Relaxed structures from a DFT study of these cases:
- (ethylcyclopentadienyl)(pyrrolyl)ruthenium adsorbed on a full inhibitor layer of butanethiol (bound by BuSH → C4H9S* + ½ H2; 5.6 per nm²) on bare TiN(100)
- the reaction Ru(EtCp)(NC4H4) → C11H12NRu* + H* (by C-H scission, on the surface's metal atoms; Ru(EtCp)(NC4H4) = (ethylcyclopentadienyl)(pyrrolyl)ruthenium) at a full inhibitor layer of butanethiol (bound by BuSH → C4H9S* + ½ H2; 5.6 per nm²) on bare TiN(100)
- the reaction Ru(EtCp)(NC4H4) → Ru(EtCp)* + NC4H4* (Ru(EtCp)(NC4H4) = (ethylcyclopentadienyl)(pyrrolyl)ruthenium) at a full inhibitor layer of butanethiol (bound by BuSH → C4H9S* + ½ H2; 5.6 per nm²) on bare TiN(100)
- the reaction [C4H9S]* + Ru(EtCp)(NC4H4) → EtCp* + [C4H9S]Ru(NC4H4) (Ru(EtCp)(NC4H4) = (ethylcyclopentadienyl)(pyrrolyl)ruthenium) at a full inhibitor layer of butanethiol (bound by BuSH → C4H9S* + ½ H2; 5.6 per nm²) on bare TiN(100)
- (ethylcyclopentadienyl)(pyrrolyl)ruthenium adsorbed on a full inhibitor layer of butanethiol (bound by BuSH → C4H9S* + ½ H2; 5.6 per nm²), less one molecule per cell, on bare TiN(100)
- the reaction Ru(EtCp)(NC4H4) → Ru(EtCp)* + NC4H4* (Ru(EtCp)(NC4H4) = (ethylcyclopentadienyl)(pyrrolyl)ruthenium) at a full inhibitor layer of butanethiol (bound by BuSH → C4H9S* + ½ H2; 5.6 per nm²), less one molecule per cell, on bare TiN(100)
- the reaction Ru(EtCp)(NC4H4) → C11H12NRu* + H* (by C-H scission, on the surface's metal atoms; Ru(EtCp)(NC4H4) = (ethylcyclopentadienyl)(pyrrolyl)ruthenium) at a full inhibitor layer of butanethiol (bound by BuSH → C4H9S* + ½ H2; 5.6 per nm²), less one molecule per cell, on bare TiN(100)
- the reaction [C4H9S]* + Ru(EtCp)(NC4H4) → EtCp* + [C4H9S]Ru(NC4H4) (Ru(EtCp)(NC4H4) = (ethylcyclopentadienyl)(pyrrolyl)ruthenium) at a full inhibitor layer of butanethiol (bound by BuSH → C4H9S* + ½ H2; 5.6 per nm²), less one molecule per cell, on bare TiN(100)

They can include metastable forms and reference structures, such as a clean host or a free molecule. Learned potentials proposed many of the starting structures, and made any amorphous part.

A slab (C51H103N81RuS10Ti80), relaxed in r2SCAN+rVV10 with the first 80 atoms held:
326
Lattice="13.3585 0 0 0 13.3585 0 0 0 32.5" pbc="T T F"
N 0 0 6
N 6.679 0 6
Ti 4.676 0.668 6
Ti 11.355 0.668 6
N 2.672 1.336 6
N 9.351 1.336 6
Ti 0.668 2.004 6
Ti 7.347 2.004 6
N 5.343 2.672 6
N 12.023 2.672 6
Ti 3.34 3.34 6
Ti 10.019 3.34 6
N 1.336 4.008 6
N 8.015 4.008 6
Ti 6.011 4.676 6
Ti 12.691 4.676 6
N 4.008 5.343 6
N 10.687 5.343 6
Ti 2.004 6.011 6
Ti 8.683 6.011 6
N 0 6.679 6
N 6.679 6.679 6
Ti 4.676 7.347 6
Ti 11.355 7.347 6
N 2.672 8.015 6
N 9.351 8.015 6
Ti 0.668 8.683 6
Ti 7.347 8.683 6
N 5.343 9.351 6
N 12.023 9.351 6
Ti 3.34 10.019 6
Ti 10.019 10.019 6
N 1.336 10.687 6
N 8.015 10.687 6
Ti 6.011 11.355 6
Ti 12.691 11.355 6
N 4.008 12.023 6
N 10.687 12.023 6
Ti 2.004 12.691 6
Ti 8.683 12.691 6
Ti 0 0 8.112
Ti 6.679 0 8.112
N 4.676 0.668 8.112
N 11.355 0.668 8.112
Ti 2.672 1.336 8.112
Ti 9.351 1.336 8.112
N 0.668 2.004 8.112
N 7.347 2.004 8.112
Ti 5.343 2.672 8.112
Ti 12.023 2.672 8.112
N 3.34 3.34 8.112
N 10.019 3.34 8.112
Ti 1.336 4.008 8.112
Ti 8.015 4.008 8.112
N 6.011 4.676 8.112
N 12.691 4.676 8.112
Ti 4.008 5.343 8.112
Ti 10.687 5.343 8.112
N 2.004 6.011 8.112
N 8.683 6.011 8.112
Ti 0 6.679 8.112
Ti 6.679 6.679 8.112
N 4.676 7.347 8.112
N 11.355 7.347 8.112
Ti 2.672 8.015 8.112
Ti 9.351 8.015 8.112
N 0.668 8.683 8.112
N 7.347 8.683 8.112
Ti 5.343 9.351 8.112
Ti 12.023 9.351 8.112
N 3.34 10.019 8.112
N 10.019 10.019 8.112
Ti 1.336 10.687 8.112
Ti 8.015 10.687 8.112
N 6.011 11.355 8.112
N 12.691 11.355 8.112
Ti 4.008 12.023 8.112
Ti 10.687 12.023 8.112
N 2.004 12.691 8.112
N 8.683 12.691 8.112
Ti 4.662 0.661 10.235
Ti 11.367 0.674 10.223
Ti 0.655 1.997 10.236
Ti 7.359 2.01 10.222
Ti 3.351 3.345 10.223
Ti 10.006 3.333 10.235
Ti 5.998 4.669 10.235
Ti 12.703 4.681 10.224
Ti 1.991 6.004 10.236
Ti 8.695 6.017 10.223
Ti 11.342 7.34 10.236
Ti 4.687 7.353 10.223
Ti 0.679 8.689 10.224
Ti 7.334 8.676 10.235
Ti 3.327 10.012 10.235
Ti 10.03 10.024 10.224
Ti 12.678 11.348 10.236
Ti 6.023 11.36 10.223
Ti 2.015 12.697 10.224
Ti 8.671 12.684 10.235
N 6.674 0.008 10.265
N 2.666 1.344 10.266
N 9.355 1.326 10.268
N 5.347 2.662 10.268
N 12.017 2.68 10.266
N 1.34 3.998 10.269
N 8.009 4.017 10.266
N 10.691 5.334 10.269
N 4.002 5.352 10.266
N 6.683 6.67 10.268
N 13.353 6.688 10.266
N 2.676 8.005 10.269
N 9.345 8.024 10.266
N 12.027 9.341 10.269
N 5.338 9.36 10.266
N 1.33 10.695 10.266
N 8.019 10.677 10.268
N 4.012 12.013 10.268
N 10.681 12.031 10.266
N 0.004 13.349 10.269
N 4.608 0.636 12.292
N 11.414 0.698 12.258
N 0.601 1.972 12.294
N 7.408 2.035 12.254
N 9.951 3.308 12.292
N 3.399 3.37 12.258
N 5.944 4.644 12.293
N 12.75 4.706 12.259
N 1.937 5.98 12.294
N 8.742 6.042 12.256
N 11.287 7.316 12.293
N 4.735 7.378 12.257
N 0.727 8.713 12.258
N 7.28 8.652 12.293
N 3.272 9.987 12.293
N 10.078 10.049 12.259
N 12.623 11.323 12.293
N 6.071 11.385 12.257
N 2.063 12.721 12.258
N 8.616 12.659 12.292
Ti 6.672 0.022 12.373
Ti 9.366 1.314 12.37
Ti 2.664 1.359 12.377
Ti 5.358 2.649 12.37
Ti 12.014 2.695 12.376
Ti 1.351 3.984 12.372
Ti 8.007 4.032 12.374
Ti 10.702 5.321 12.371
Ti 3.999 5.367 12.376
Ti 6.693 6.658 12.371
Ti 13.351 6.702 12.376
Ti 2.686 7.993 12.371
Ti 9.342 8.039 12.376
Ti 12.037 9.328 12.371
Ti 5.335 9.374 12.375
Ti 1.327 10.71 12.375
Ti 8.03 10.664 12.371
Ti 4.022 12.001 12.371
Ti 10.678 12.046 12.375
Ti 0.014 13.336 12.371
S 10.273 0.082 14.514
S 6.277 1.415 14.503
S 2.265 2.749 14.518
S 11.605 4.086 14.514
S 7.602 5.431 14.511
S 3.599 6.763 14.514
S 12.947 8.091 14.515
S 8.936 9.433 14.517
S 4.93 10.767 14.513
S 0.921 12.104 14.514
H 4.1 0.597 15.164
H 0.09 1.925 15.171
H 9.419 3.278 15.152
H 5.422 4.618 15.165
H 1.421 5.951 15.174
H 10.767 7.275 15.163
H 6.754 8.623 15.168
H 2.747 9.958 15.163
H 12.097 11.287 15.153
H 8.089 12.637 15.167
C 5.059 0.744 15.675
C 1.043 2.08 15.689
C 10.372 3.42 15.674
C 6.379 4.762 15.68
C 2.378 6.095 15.687
C 11.722 7.419 15.681
C 7.709 8.768 15.685
C 3.701 10.104 15.68
C 13.05 11.431 15.674
C 9.047 12.774 15.682
H 1.407 1.096 15.996
H 10.725 2.432 15.975
H 6.737 3.774 15.978
H 2.736 5.107 15.986
H 12.079 6.431 15.979
H 8.065 7.78 15.988
H 4.057 9.118 15.986
H 0.048 10.443 15.973
H 9.399 11.784 15.978
H 5.42 13.115 15.974
H 0.466 3.96 16.547
H 3.117 11.98 16.542
H 8.467 1.283 16.564
H 4.463 2.609 16.552
H 9.776 5.286 16.55
H 5.786 6.626 16.563
H 1.798 7.966 16.565
H 11.135 9.287 16.558
H 7.125 10.64 16.556
H 12.461 13.299 16.555
C 8.891 0.328 16.889
C 4.907 1.662 16.876
C 0.869 3.001 16.887
C 10.204 4.334 16.879
C 6.217 5.674 16.887
C 2.218 7.009 16.893
C 11.557 8.331 16.886
C 7.543 9.685 16.888
C 3.538 11.027 16.878
C 12.877 12.34 16.881
H 9.884 0.547 17.301
H 5.903 1.9 17.269
H 1.852 3.208 17.326
H 11.193 4.559 17.296
H 7.207 5.898 17.301
H 3.209 7.225 17.311
H 12.546 8.548 17.307
H 8.532 9.902 17.31
H 4.528 11.249 17.294
H 0.505 12.554 17.311
H 12.335 2.194 17.513
H 10.993 11.529 17.529
H 3.07 0.814 17.611
H 8.34 3.496 17.553
H 4.358 4.828 17.564
H 0.347 6.186 17.558
H 9.685 7.506 17.551
H 5.669 8.863 17.552
H 1.669 10.206 17.561
H 7.027 12.858 17.57
C 4.072 1.048 17.992
C 13.316 2.407 17.955
C 9.332 3.716 17.966
C 5.35 5.049 17.974
C 1.338 6.397 17.976
C 10.676 7.718 17.969
C 6.659 9.078 17.972
C 2.662 10.428 17.971
C 11.986 11.721 17.952
C 8.021 13.073 17.98
H 12.389 10.742 18.231
H 4.516 0.089 18.281
H 0.36 1.437 18.27
H 9.757 2.75 18.259
H 5.778 4.082 18.259
H 1.753 5.427 18.271
H 11.092 6.749 18.264
H 7.074 8.11 18.273
H 3.082 9.465 18.282
H 8.442 12.104 18.271
H 12.744 4.282 18.888
H 8.761 5.571 18.945
H 10.108 9.575 18.945
H 6.091 10.941 18.938
H 2.087 12.3 18.911
H 11.468 0.219 18.964
H 7.445 1.565 18.965
H 3.455 2.886 18.98
H 4.772 6.892 18.972
H 0.774 8.255 18.954
C 7.889 0.598 19.213
C 3.969 1.949 19.212
C 13.153 3.309 19.171
C 9.192 4.599 19.198
C 5.212 5.921 19.215
C 1.2 7.281 19.208
C 10.535 8.602 19.201
C 6.515 9.968 19.199
C 2.529 11.338 19.184
C 11.86 12.584 19.199
H 4.964 2.209 19.585
H 3.509 11.548 19.621
H 8.866 0.791 19.664
H 0.753 3.48 19.668
H 10.165 4.782 19.662
H 6.188 6.109 19.672
H 2.174 7.459 19.673
H 11.508 8.783 19.666
H 7.487 10.151 19.667
H 12.835 12.722 19.673
H 12.479 2.864 19.909
H 8.547 4.134 19.948
H 9.888 8.139 19.949
H 5.865 9.509 19.948
H 11.193 12.126 19.934
H 7.259 0.126 19.971
H 3.428 1.476 20.033
H 4.578 5.443 19.964
H 0.554 6.816 19.957
H 1.902 10.89 19.96
H 1.283 0.704 20.446
H 5.168 0.29 21.317
C 1.088 1.081 21.439
H 6.241 2.473 21.806
N 1.761 2.194 21.911
H 3.591 11.614 21.956
H 4.51 2.554 22.186
H 12.823 13.133 22.268
C 0.134 0.611 22.386
C 5.358 0.575 22.356
C 5.458 2.091 22.465
H 6.321 0.121 22.626
C 3.521 12.166 22.882
Ru 2.173 0.481 23.205
C 1.248 2.43 23.173
C 4.294 13.325 23.213
C 0.239 1.482 23.507
H 5.706 2.402 23.483
H 1.59 3.273 23.754
H 1.942 11.058 24.021
C 2.648 11.872 23.972
H 13.024 1.443 24.42
C 3.893 0.38 24.525
C 2.881 12.845 24.992
H 4.284 1.226 25.069
H 2.379 12.897 25.946

A slab (C51H103N81RuS10Ti80), relaxed in r2SCAN+rVV10 with the first 80 atoms held:
326
Lattice="13.3585 0 0 0 13.3585 0 0 0 32.5" pbc="T T F"
N 0 0 6
N 6.679 0 6
Ti 4.676 0.668 6
Ti 11.355 0.668 6
N 2.672 1.336 6
N 9.351 1.336 6
Ti 0.668 2.004 6
Ti 7.347 2.004 6
N 5.343 2.672 6
N 12.023 2.672 6
Ti 3.34 3.34 6
Ti 10.019 3.34 6
N 1.336 4.008 6
N 8.015 4.008 6
Ti 6.011 4.676 6
Ti 12.691 4.676 6
N 4.008 5.343 6
N 10.687 5.343 6
Ti 2.004 6.011 6
Ti 8.683 6.011 6
N 0 6.679 6
N 6.679 6.679 6
Ti 4.676 7.347 6
Ti 11.355 7.347 6
N 2.672 8.015 6
N 9.351 8.015 6
Ti 0.668 8.683 6
Ti 7.347 8.683 6
N 5.343 9.351 6
N 12.023 9.351 6
Ti 3.34 10.019 6
Ti 10.019 10.019 6
N 1.336 10.687 6
N 8.015 10.687 6
Ti 6.011 11.355 6
Ti 12.691 11.355 6
N 4.008 12.023 6
N 10.687 12.023 6
Ti 2.004 12.691 6
Ti 8.683 12.691 6
Ti 0 0 8.112
Ti 6.679 0 8.112
N 4.676 0.668 8.112
N 11.355 0.668 8.112
Ti 2.672 1.336 8.112
Ti 9.351 1.336 8.112
N 0.668 2.004 8.112
N 7.347 2.004 8.112
Ti 5.343 2.672 8.112
Ti 12.023 2.672 8.112
N 3.34 3.34 8.112
N 10.019 3.34 8.112
Ti 1.336 4.008 8.112
Ti 8.015 4.008 8.112
N 6.011 4.676 8.112
N 12.691 4.676 8.112
Ti 4.008 5.343 8.112
Ti 10.687 5.343 8.112
N 2.004 6.011 8.112
N 8.683 6.011 8.112
Ti 0 6.679 8.112
Ti 6.679 6.679 8.112
N 4.676 7.347 8.112
N 11.355 7.347 8.112
Ti 2.672 8.015 8.112
Ti 9.351 8.015 8.112
N 0.668 8.683 8.112
N 7.347 8.683 8.112
Ti 5.343 9.351 8.112
Ti 12.023 9.351 8.112
N 3.34 10.019 8.112
N 10.019 10.019 8.112
Ti 1.336 10.687 8.112
Ti 8.015 10.687 8.112
N 6.011 11.355 8.112
N 12.691 11.355 8.112
Ti 4.008 12.023 8.112
Ti 10.687 12.023 8.112
N 2.004 12.691 8.112
N 8.683 12.691 8.112
Ti 4.662 0.661 10.235
Ti 11.366 0.674 10.223
Ti 0.655 1.997 10.235
Ti 7.359 2.01 10.222
Ti 3.35 3.345 10.223
Ti 10.006 3.333 10.235
Ti 5.998 4.669 10.235
Ti 12.702 4.681 10.224
Ti 1.991 6.004 10.236
Ti 8.694 6.017 10.223
Ti 11.342 7.34 10.235
Ti 4.686 7.352 10.223
Ti 0.679 8.688 10.224
Ti 7.334 8.676 10.235
Ti 3.326 10.012 10.235
Ti 10.03 10.024 10.224
Ti 12.677 11.348 10.235
Ti 6.023 11.36 10.223
Ti 2.015 12.696 10.224
Ti 8.67 12.683 10.234
N 6.673 0.008 10.265
N 2.665 1.344 10.266
N 9.355 1.326 10.268
N 5.347 2.662 10.269
N 12.017 2.68 10.266
N 1.34 3.998 10.269
N 8.009 4.016 10.266
N 10.691 5.333 10.269
N 4.001 5.352 10.266
N 6.683 6.669 10.268
N 13.352 6.687 10.266
N 2.675 8.005 10.269
N 9.345 8.023 10.266
N 12.026 9.341 10.269
N 5.337 9.359 10.265
N 1.329 10.695 10.266
N 8.019 10.677 10.268
N 4.011 12.013 10.268
N 10.681 12.031 10.266
N 0.004 13.349 10.269
N 4.607 0.636 12.292
N 11.413 0.698 12.258
N 0.6 1.972 12.294
N 7.407 2.035 12.254
N 9.951 3.308 12.292
N 3.398 3.369 12.258
N 5.943 4.644 12.293
N 12.749 4.705 12.259
N 1.936 5.979 12.293
N 8.742 6.042 12.257
N 11.287 7.315 12.293
N 4.734 7.377 12.257
N 0.726 8.713 12.259
N 7.279 8.651 12.292
N 3.271 9.987 12.292
N 10.077 10.048 12.259
N 12.622 11.323 12.291
N 6.071 11.385 12.257
N 2.063 12.721 12.259
N 8.615 12.659 12.292
Ti 6.672 0.022 12.373
Ti 9.365 1.314 12.37
Ti 2.663 1.358 12.377
Ti 5.358 2.649 12.37
Ti 12.014 2.694 12.376
Ti 1.35 3.984 12.372
Ti 8.007 4.031 12.375
Ti 10.701 5.32 12.371
Ti 3.999 5.366 12.376
Ti 6.693 6.657 12.371
Ti 13.35 6.701 12.376
Ti 2.685 7.992 12.371
Ti 9.341 8.038 12.376
Ti 12.036 9.327 12.371
Ti 5.335 9.373 12.373
Ti 1.326 10.71 12.374
Ti 8.029 10.664 12.371
Ti 4.022 12 12.37
Ti 10.677 12.045 12.374
Ti 0.014 13.337 12.371
S 10.269 0.083 14.512
S 6.275 1.414 14.504
S 2.264 2.748 14.518
S 11.607 4.083 14.515
S 7.602 5.429 14.512
S 3.597 6.761 14.514
S 12.944 8.09 14.515
S 8.932 9.431 14.518
S 4.928 10.766 14.509
S 0.912 12.104 14.513
H 2.743 9.953 15.144
H 12.081 11.295 15.14
H 4.097 0.6 15.164
H 0.09 1.926 15.176
H 9.423 3.272 15.157
H 5.422 4.614 15.163
H 1.418 5.947 15.171
H 10.764 7.271 15.16
H 6.749 8.62 15.164
H 8.084 12.638 15.161
C 5.056 0.742 15.675
C 1.045 2.077 15.691
C 10.377 3.415 15.678
C 6.378 4.759 15.679
C 2.375 6.093 15.686
C 11.718 7.417 15.679
C 7.702 8.766 15.684
C 3.694 10.102 15.668
C 13.033 11.434 15.666
C 9.041 12.774 15.678
H 1.408 1.092 15.994
H 10.731 2.426 15.977
H 6.737 3.772 15.979
H 2.734 5.106 15.987
H 12.076 6.429 15.978
H 8.059 7.78 15.988
H 4.049 9.117 15.979
H 0.025 10.443 15.963
H 9.392 11.782 15.971
H 5.415 13.112 15.971
H 7.117 10.641 16.55
H 3.11 11.982 16.52
H 8.462 1.281 16.565
H 4.464 2.605 16.558
H 0.469 3.953 16.558
H 9.786 5.281 16.556
H 5.784 6.625 16.56
H 1.79 7.964 16.559
H 11.127 9.284 16.554
H 12.443 13.299 16.551
C 8.883 0.324 16.888
C 4.906 1.656 16.879
C 0.877 2.994 16.893
C 10.21 4.327 16.884
C 6.213 5.672 16.886
C 2.212 7.01 16.889
C 11.549 8.329 16.883
C 7.533 9.685 16.885
C 3.52 11.027 16.862
C 12.86 12.34 16.875
H 9.874 0.539 17.305
H 5.901 1.89 17.275
H 1.863 3.202 17.326
H 11.198 4.546 17.305
H 7.203 5.895 17.302
H 3.202 7.228 17.308
H 12.538 8.548 17.306
H 8.521 9.901 17.31
H 4.505 11.242 17.294
H 0.487 12.553 17.305
H 12.347 2.187 17.532
H 8.34 3.495 17.549
H 9.678 7.501 17.545
H 5.656 8.867 17.543
H 1.635 10.218 17.511
H 10.976 11.528 17.521
H 3.064 0.811 17.605
H 4.351 4.828 17.557
H 0.343 6.183 17.557
H 7.014 12.852 17.553
C 2.621 10.433 17.939
C 11.969 11.718 17.944
C 4.065 1.04 17.99
C 13.333 2.395 17.966
C 9.331 3.71 17.966
C 5.343 5.048 17.97
C 1.333 6.398 17.974
C 10.668 7.716 17.965
C 6.644 9.081 17.966
C 8.006 13.064 17.97
H 12.371 10.737 18.218
H 4.505 0.078 18.278
H 0.378 1.423 18.271
H 9.751 2.742 18.26
H 5.768 4.082 18.258
H 1.751 5.431 18.273
H 11.085 6.748 18.262
H 7.057 8.114 18.272
H 3.029 9.467 18.257
H 8.424 12.094 18.259
H 12.774 4.266 18.916
H 8.764 5.567 18.945
H 0.762 8.258 18.945
H 10.095 9.573 18.938
H 6.073 10.948 18.927
H 2.06 12.315 18.868
H 11.463 0.214 18.965
H 7.431 1.554 18.961
H 3.464 2.881 18.98
H 4.763 6.894 18.963
C 2.472 11.343 19.15
C 7.865 0.581 19.208
C 3.959 1.935 19.215
C 13.182 3.289 19.189
C 9.189 4.593 19.2
C 5.201 5.923 19.209
C 1.191 7.286 19.203
C 10.523 8.601 19.196
C 6.495 9.974 19.192
C 11.844 12.575 19.196
H 4.951 2.177 19.607
H 3.443 11.53 19.617
H 8.837 0.764 19.674
H 0.787 3.455 19.679
H 10.162 4.771 19.667
H 6.175 6.11 19.669
H 2.164 7.47 19.668
H 11.494 8.783 19.663
H 7.464 10.156 19.665
H 12.818 12.699 19.676
H 12.514 2.842 19.929
H 8.54 4.129 19.946
H 9.875 8.137 19.943
H 5.841 9.517 19.938
H 1.811 10.907 19.903
H 11.169 12.117 19.924
H 7.22 0.109 19.953
H 3.397 1.468 20.025
H 4.563 5.446 19.957
H 0.546 6.823 19.953
H 1.209 0.678 20.463
H 4.93 13.197 21.206
C 1.052 1.026 21.473
H 6.321 1.813 21.764
H 3.211 11.249 21.881
N 1.826 2.046 21.99
C 5.221 0.013 22.247
H 4.651 2.096 22.285
H 12.672 13.2 22.252
C 0.061 0.603 22.404
H 6.123 12.769 22.416
C 5.541 1.488 22.455
C 3.231 11.79 22.815
C 4.132 12.854 23.135
Ru 2.081 0.238 23.206
C 1.343 2.271 23.265
H 5.9 1.677 23.468
C 0.25 1.408 23.563
H 1.763 3.052 23.879
C 2.367 11.573 23.93
H 1.581 10.836 23.992
H 13.034 1.383 24.474
C 3.823 13.283 24.467
H 4.32 0.714 25.009
C 2.737 12.495 24.955
H 2.277 12.581 25.927
